RbNaMg₂Br₆ (C2/c, #15) by r2SCAN+rVV10 -> calculated least direct gap 4.34 eV
Ba2BiIrO6 (P-1) by DFT (r2SCAN) -> electron density of states mass 3.1 m_e, effective density of conduction states at 300 K 1.4e+20 per cm³, distance to the next conduction band of its spin 0.10 eV, hole mass 3.7 m_e, hole density of states mass 7.0 m_e, effective density of valence states at 300 K 4.6e+20 per cm³